MnSiY (P4/nmm, no. 129) by DFT (r2SCAN) => Re(ε) at 633 nm 5.2, imaginary part of the dielectric function at 633 nm 20
NaRbTl4 (P6/mmm, no. 191) by DFT (r2SCAN) => Re(ε) at 633 nm -9.9, imaginary part of the dielectric function at 633 nm 22
As6Co7Mg4 (Im-3m, no. 229) by DFT (r2SCAN) => Re(ε) at 633 nm 2.0, imaginary part of the dielectric function at 633 nm 24
tetragonal GeP by DFT (r2SCAN) => Re(ε) at 633 nm 2.8, imaginary part of the dielectric function at 633 nm 13
Pt3RhSi4 (Pm, no. 6) by DFT (r2SCAN) => Re(ε) at 633 nm 12, imaginary part of the dielectric function at 633 nm 13
AgAuTe2S2 (P2/c) by r2SCAN+rVV10 => Re(ε) at 633 nm 9.9, imaginary part of the dielectric function at 633 nm 17
AcLiMgPt2 (I-4m2, no. 119) by DFT (r2SCAN) => Re(ε) at 633 nm -2.4, imaginary part of the dielectric function at 633 nm 12
CuPt6Y (P4/mmm, no. 123) by DFT (r2SCAN) => Re(ε) at 633 nm -2.9, imaginary part of the dielectric function at 633 nm 22
YAg2Sn (Pmmn) by DFT (r2SCAN) => Re(ε) at 633 nm -1.7, imaginary part of the dielectric function at 633 nm 18
As2Pd8Si (C2/m, no. 12) by DFT (r2SCAN) => Re(ε) at 633 nm -4.0, imaginary part of the dielectric function at 633 nm 20
Nb2RuV (P4/mmm, no. 123) by DFT (r2SCAN) => Re(ε) at 633 nm -6.7, imaginary part of the dielectric function at 633 nm 37
Fe4RhW (F-43m, no. 216) by DFT (r2SCAN) => Re(ε) at 633 nm -0.71, imaginary part of the dielectric function at 633 nm 38
Ca3LaPt8 (P3m1) by DFT (r2SCAN) => Re(ε) at 633 nm -2.9, imaginary part of the dielectric function at 633 nm 19
N4Ti3V (Pm-3m, no. 221) by DFT (r2SCAN) => Re(ε) at 633 nm -11, imaginary part of the dielectric function at 633 nm 13
Cu2HoSi2 (I4/mmm, no. 139) by DFT (r2SCAN) => Re(ε) at 633 nm -0.21, imaginary part of the dielectric function at 633 nm 20
Cu5La2Ni4 (Fmmm, no. 69) by DFT (r2SCAN) => Re(ε) at 633 nm -7.0, imaginary part of the dielectric function at 633 nm 18
Cu6Mg6Zn (P6/mmm, no. 191) by DFT (r2SCAN) => Re(ε) at 633 nm -24, imaginary part of the dielectric function at 633 nm 17
CaMg3Pd (Cmmm, no. 65) by DFT (r2SCAN) => Re(ε) at 633 nm -14, imaginary part of the dielectric function at 633 nm 9.3
LaCuGaAl (R3m) by DFT (r2SCAN) => Re(ε) at 633 nm 2.6, imaginary part of the dielectric function at 633 nm 16
Sr4Rh2CuZn (P-6m2) by r2SCAN+rVV10 => Re(ε) at 633 nm -0.76, imaginary part of the dielectric function at 633 nm 12
As2CaNi (I4/mmm, no. 139) by DFT (r2SCAN) => Re(ε) at 633 nm -9.2, imaginary part of the dielectric function at 633 nm 9.7
IrLa3Zn (Fmmm, no. 69) by DFT (r2SCAN) => Re(ε) at 633 nm -7.2, imaginary part of the dielectric function at 633 nm 22
La2Pd4Zn3Sn (P-4m2) by DFT (r2SCAN) => Re(ε) at 633 nm -9.2, imaginary part of the dielectric function at 633 nm 15
Bi2Cs2LiTl (Ibam, no. 72) by r2SCAN+rVV10 => Re(ε) at 633 nm 5.2, imaginary part of the dielectric function at 633 nm 8.6